Calculated properties

H/Si(111) (initially one H atop each surface Si) with 5.2 × 10¹⁴ cm⁻² of added HF, recoil ejection of SiF3 from the surface, center-of-mass impulse on SiF3 along the outward normal, with its Si atom 1.13 Å below the highest atom and 1 Si-Si bond to the substrate, cell area 1.15 nm², T = 0 K
functional: r2SCAN
remark: this method missed its lab check on differences between elements' cohesive energies
frozen-geometry removal energy E_rem of neutral SiF3: 3.37 eV